Simulation summary

DFT (LDA) run on ordered YSc0.5In0.5N2 [R-3m, rhombohedral] finished: atomic volume = 12.7 A^3/atom